Simulation summary

compound & symmetry & case & method & remark & result \\
\hline
Y4AlZn5 & Amm2 & - & PET-MAD-S 1.6 (machine-learned potential) & - & bulk modulus B0 61 GPa \\
potassium hexafluoroosmate(V) & R-3 & - & HSE06 & - & calculated maximum gap around the Fermi energy 3.533 eV; calculated energy of the lowest unoccupied state relative to the highest occupied state 3.533 eV; largest local magnetic moment (spin contribution) 1.487 μB \\
Ga2S2Te & I4_1md & aluminum atom occupying a gallium lattice site, 1/12 substitution & HSE06 & - & unit-cell parameter a 7.158 angstrom; c-axis length 10.28 angstrom; mean distance between the dopant and its 4 nearest neighbours 2.365 angstrom; relative change in volume per atom -0.165 % \\
SnGe4Si9 & R3m & neutral hydrogen at an interstitial site, 42-atom simulation cell & PBEsol & - & electronic DOS in a window of about ±0.4 eV centered on the Fermi energy 0.095 states/eV per atom \\
tetragonal indium(II) telluride & - & palladium atom occupying an indium lattice site (4-fold site), 1/16 substitution & r²SCAN & - & unit-cell parameter a 8.410 angstrom; c-axis length 7.258 angstrom; mean distance between the dopant and its 4 nearest neighbours 2.701 angstrom; relative change in volume per atom -3.433 % \\
YIrGa & Pnma & (001) surface, 7.7-Å-thick slab & PBEsol & - & electronic DOS in a window of about ±0.2 eV centered on the Fermi energy 0.821 states/eV per atom \\
MgCd2Zn2O5 & Cm & neutral antisite cadmium on the zinc sublattice, supercell size: 30 atoms, reference: pure elements & r²SCAN & - & formation energy 1.09 eV \\
GeSi13 & P1 & - & DD-PBE0 & - & calculated maximum gap around the Fermi energy 0.962 eV; calculated energy of the lowest unoccupied state relative to the highest occupied state 0.962 eV \\
La2Pd3RuGe4 & P-4m2 & neutral La vacancy, 30-atom cell & HSE12s & - & electronic DOS in a window of about ±0.4 eV centered on the Fermi energy 0.366 states/eV per atom \\
MgPtPdAu & Pmmm & neutral vacant gold site, 32-atom simulation cell & PBEsol & - & electronic DOS in a window of about ±0.4 eV centered on the Fermi energy 0.601 states/eV per atom \\
Ni3Fe2Cu3 & Cmmm & - & PBEsol & - & electronic DOS in a window of about ±0.4 eV centered on the Fermi energy 0.997 states/eV per atom; spin polarisation near the Fermi level -68.05 %; Voigt–Reuss–Hill shear modulus 70.97 GPa; isotropic Young's modulus in the Voigt–Reuss–Hill (VRH) scheme 189.8 GPa; highest zone-center phonon frequency of the computed cell 284.5 cm^-1; largest local magnetic moment (spin contribution) 2.812 μB \\
Y3Ni2CuAl3 & - & (10-10) slab, about 12 Å thick, orientation given in the ordered crystal's axes, with lanthanum in place of the outermost yttrium & HSE12 & - & E_vac − EF 2.40 eV \\
Y5P4S & - & (100) slab, around 9 Å thick, {310} surface in the parent cubic setting, substitutional Sc on the outermost Y sites & HSE06 & - & E_vac − EF 3.64 eV \\
ZnIn2Se2S2 & Cmm2 & - & HSE06 & - & ΔEf -0.74 eV/atom \\
MoAl5 & R-3c & zirconium atom occupying a molybdenum lattice site, 1/8 substitution & rev-vdW-DF2 & doubtful: it includes the strain energy of another functional's geometry & ΔE_sub -0.17 eV \\
KInS & Cmcm & (001) surface, 9.0-Å-thick slab & HSE06 & doubtful: it includes the strain energy of another functional's geometry & surface energy per unit area 0.20 J/m2 \\